According to PBEsol, MgAs2O6 [Cmmm] has a total energy with respect to the P42/mnm-ordered phase of 36.42 meV/atom.